Computed values

When Sr4MgFe3O12 (Im-3m) is calculated with DFT-r2SCAN, the magnetization is 0.53 T and the spin polarization at the Fermi level is -31 %.

When BaFeTeO6 (P312) is calculated with r2SCAN+U, the magnetization is 0.35 T.

We ran r2SCAN+rVV10 on Fe2Te (P-3m1) and found that its magnetization is 1.18 T and its spin polarization at the Fermi level is -21 %.

We ran r2SCAN+rVV10 on CrP2Se6 (R3) and found that its magnetization is 0.11 T and its spin polarization at the Fermi level is 100 %.

When Sr2NiO4 (Fd-3m) is calculated with DFT-r2SCAN, the magnetization is 0.44 T and the spin polarization at the Fermi level is -100 %.

We ran r2SCAN+U on SrV6O11 (Cc) and found that its magnetization is 0.37 T.

We ran DFT-r2SCAN on Li15Nb16O48 (R3) and found that its magnetization is 0.014 T and its spin polarization at the Fermi level is -79 %.

When Cu2MgMn3O8 (P4332) is calculated with DFT-r2SCAN, the magnetization is 0.75 T. Measurements on CuMg0.5Mn1.5O4 (alloy, spinel, Fd-3m) find a saturation moment per atom of 0.546 μB (4.2 K, treated at 700 C in N2, cooled very slowly).

When face-centered cubic cobalt metal is calculated with DFT-r2SCAN, the magnetization is 1.98 T and the spin polarization at the Fermi level is -59 %. Measurements on it find a saturation magnetisation of 1.759 T (γ).

We ran DFT-r2SCAN on Ba6Fe25S27 (P-4m2) and found that its magnetization is 0.25 T.

When Ba6IrO2 (C2/c) is calculated with r2SCAN+rVV10, the magnetization is 0.020 T and the spin polarization at the Fermi level is 10 %.

We ran DFT-r2SCAN on awaruite (FeNi3) and found that its magnetization is 1.43 T and its spin polarization at the Fermi level is -58 %. Experiment gives it a saturation magnetisation of 1.265 T (300 K).

We ran DFT-r2SCAN on Mn3Sn2 (Pnma) and found that its magnetization is 1.34 T and its spin polarization at the Fermi level is -51 %.

We ran DFT-r2SCAN on NiFe(PO4)2 (R3) and found that its magnetization is 0.50 T and its spin polarization at the Fermi level is 100 %.

When RbMg4Mn6O15 (Im-3m) is calculated with DFT-r2SCAN, the magnetization is 0.87 T and the spin polarization at the Fermi level is 100 %.

When Cu5Cr2O10 (P-1) is calculated with DFT-r2SCAN, the magnetization is 0.17 T and the spin polarization at the Fermi level is -100 %.

When Ni2FeO4 (Fd-3m) is calculated with DFT-r2SCAN, the magnetization is 0.34 T and the spin polarization at the Fermi level is -100 %.

We ran r2SCAN+U+rVV10 on MnPtCl6 (C2) and found that its magnetization is 0.31 T.

We ran r2SCAN+U+rVV10 on Ge2MoF8 (P-1) and found that its magnetization is 0.15 T.

We ran r2SCAN+rVV10 on NiTeF2 (P2/c) and found that its magnetization is 0.33 T and its spin polarization at the Fermi level is -3 %.

When L10 iron palladium is calculated with DFT-r2SCAN, the magnetization is 1.49 T and the spin polarization at the Fermi level is -59 %. As measured, FePd (tetragonal, P4/mmm) has a saturation magnetisation of 1.39 T.

When ZnNi2O4 (I41/a) is calculated with DFT-r2SCAN, the magnetization is 0.34 T.

We ran r2SCAN+U on Ba2TiNbO6 (Fm-3m) and found that its magnetization is 0.048 T and its spin polarization at the Fermi level is 12 %.

We ran r2SCAN+U on CaCr(PO4)2 (C2/m) and found that its magnetization is 0.17 T.